DFT results

In2TeS (R-3m)
functional: revTPSS
density of states within about 0.2 eV of the Fermi level: 0.473 states/eV per atom
mean Fermi velocity: 7.355 10⁵ m/s

NiVAs2 (Pmn21)
functional: r2SCAN meta-GGA
density of states within about 0.2 eV of the Fermi level: 0.357 states/eV per atom
spin polarisation near the Fermi level: -57.96 %
largest spin moment on one atom: 1.174 μB

MnFeCo3Pd3 (R-3m)
functional: GGA-PBEsol
density of states within about 0.2 eV of the Fermi level: 0.962 states/eV per atom
spin polarisation near the Fermi level: -55.18 %
largest spin moment on one atom: 3.319 μB

BePbSTe (R3m)
functional: r2SCAN+rVV10
remark: doubtful
density of states within about 0.2 eV of the Fermi level: 0.246 states/eV per atom

Na4TaO4 (I4/m)
functional: GGA-PBE
remark: doubtful
density of states within about 0.2 eV of the Fermi level: 0.052 states/eV per atom

HfWC2 (Pmm2), on the lattice of TaWC2
functional: r2SCAN meta-GGA
density of states within about 0.2 eV of the Fermi level: 0.638 states/eV per atom
mean Fermi velocity: 3.379 10⁵ m/s

TlBi2 (P6/mmm)
functional: GGA-PBE
density of states within about 0.2 eV of the Fermi level: 0.496 states/eV per atom
mean Fermi velocity: 10.10 10⁵ m/s
shear modulus (Hill average): 12.93 GPa
Young's modulus (Hill average): 35.03 GPa
elastic constant C11: 65.94 GPa
elastic constant C12: 48.35 GPa

Pt2NiCuAl4 (Amm2)
functional: r2SCAN meta-GGA
density of states within about 0.2 eV of the Fermi level: 0.275 states/eV per atom

Fe4Co5Ni (Cmmm)
functional: GGA-PBE
density of states within about 0.2 eV of the Fermi level: 0.928 states/eV per atom
spin polarisation near the Fermi level: -62.58 %
largest spin moment on one atom: 2.588 μB

NbWS4 (P-6m2), +0.5% biaxial strain in the (0001) plane
functional: DFT-LDA
density of states within about 0.2 eV of the Fermi level: 0.430 states/eV per atom

KNi2PBr (I4mm), at 1 GPa
functional: WC
density of states within about 0.2 eV of the Fermi level: 0.702 states/eV per atom

InAl5 (C2/m)
functional: GGA-PBE
density of states within about 0.2 eV of the Fermi level: 0.415 states/eV per atom

CSi3 (P3m1), -1.2% biaxial strain in the (0001) plane
functional: GFN1-xTB (tight binding)
density of states within about 0.2 eV of the Fermi level: 0.088 states/eV per atom
energy relative to the unstrained cell: 3.602 meV/atom
mean in-plane stress, positive in tension: -2.596 GPa

KAlSTe (Pmm2)
functional: GGA-PBEsol
density of states within about 0.2 eV of the Fermi level: 0.043 states/eV per atom

rock-salt ScSb
functional: GGA-PBE
density of states within about 0.2 eV of the Fermi level: 0.180 states/eV per atom
mean Fermi velocity: 6.584 10⁵ m/s

Co3Ag (Pmmm)
functional: PW91
density of states within about 0.2 eV of the Fermi level: 1.087 states/eV per atom
mean Fermi velocity: 2.787 10⁵ m/s
spin polarisation near the Fermi level: -71.87 %
largest spin moment on one atom: 1.702 μB

NiFe (P-6m2)
functional: GGA-PBEsol
remark: doubtful
density of states within about 0.2 eV of the Fermi level: 0.866 states/eV per atom

corundum V2O3 (R-3c)
functional: GGA-PBEsol
remark: doubtful
density of states within about 0.2 eV of the Fermi level: 0.303 states/eV per atom
spin polarisation near the Fermi level: 19.79 %
largest spin moment on one atom: 1.018 μB
measured: ordered moment 1.2 μB (for V)

Ga2PSb (R3m)
functional: r2SCAN meta-GGA
density of states within about 0.2 eV of the Fermi level: 0.026 states/eV per atom

PdTeSe (P3m1)
functional: PBE+D3(BJ)
density of states within about 0.2 eV of the Fermi level: 0.484 states/eV per atom

AuInS2 (P3m1)
functional: GGA-PBEsol
density of states within about 0.2 eV of the Fermi level: 0.189 states/eV per atom
mean Fermi velocity: 3.839 10⁵ m/s

TaNiSi2 (I4/mmm)
functional: GGA-PBEsol
density of states within about 0.2 eV of the Fermi level: 0.746 states/eV per atom
mean Fermi velocity: 3.007 10⁵ m/s

ZrTiTaN3 (P3m1)
functional: rSCAN
density of states within about 0.2 eV of the Fermi level: 0.392 states/eV per atom

SrScB4C4 (P4/m), -3% uniaxial strain along [110], other dimensions held
functional: PBE+SOC
density of states within about 0.2 eV of the Fermi level: 0.114 states/eV per atom